Within r2SCAN, Cu transport along the Σ9 (221) symmetric [1-10]-tilt grain boundary in face-centered cubic Au (remark: this method missed its lab check) is found to have an E_segr vs the solute in its ground-state site in bulk Au (<0 = bound) of -0.01 eV.